First-principles data

* a-Ti0.50Si0.50/Si interface model 14 with As_Si in plane 2 (site 1, 4 Si in the first shell): DFT-r2SCAN V_doped − V_undoped 2.49 Å^3, residual energy E_res after removing the dopant 0.00060 eV, absolute residual volume change after dopant removal 0.013 Å^3
* a-Ti0.50(Si,Ge)0.50/Si0.5Ge0.5 interface model 3 with B_Ge in plane 4 (site 3, first shell of 3 Ge and 1 Si): DFT-r2SCAN V_doped − V_undoped -15.9 Å^3, residual energy E_res after removing the dopant 0.0021 eV, absolute residual volume change after dopant removal 1.1 Å^3
* Ga-doped a-Ti0.50Si0.50/Si contact sample 7 (dopant on Si site 3, layer 2, coordination: 1 Ti + 4 Si): DFT-r2SCAN V_doped − V_undoped 1.13 Å^3, residual energy E_res after removing the dopant -0.00022 eV, absolute residual volume change after dopant removal 0.078 Å^3
* As_i in the a-Ti0.50(Si,Ge)0.50 layer of a contact to Si0.5Ge0.5 (site 1, coordination 1 Ti + 4 Ge + 4 Si, sample 3): DFT-r2SCAN V_doped − V_undoped 14.8 Å^3, residual energy E_res after removing the dopant -0.00025 eV, absolute residual volume change after dopant removal 0.50 Å^3
* phosphorus incorporated interstitially in an amorphous Ti0.50Si0.50 film contacting Si (site 3 of sample 6, with 1 titanium and 4 silicon neighbors): DFT-r2SCAN V_doped − V_undoped 12.0 Å^3, residual energy E_res after removing the dopant 0.00087 eV, absolute residual volume change after dopant removal 0.34 Å^3
* a-Ti0.50Si0.50/Si interface model 23 with B_Si in plane 4 (site 1, 4 Si in the first shell): DFT-r2SCAN V_doped − V_undoped -11.2 Å^3, residual energy E_res after removing the dopant 0.00032 eV, absolute residual volume change after dopant removal 0.061 Å^3
* a-Ti0.50(Si,Ge)0.50/Si0.5Ge0.5 interface model 4 with Al_Ge in plane 5 (site 3, first shell of 1 Ge and 3 Si): DFT-r2SCAN V_doped − V_undoped -1.16 Å^3, residual energy E_res after removing the dopant 0.0016 eV, absolute residual volume change after dopant removal 1.1 Å^3
* P-doped a-Co0.50Si0.50/Si contact sample 2 (dopant on Si site 1, layer 1, coordination: 1 Co + 3 Si): DFT-r2SCAN V_doped − V_undoped 0.102 Å^3, residual energy E_res after removing the dopant -0.00022 eV, absolute residual volume change after dopant removal 0.096 Å^3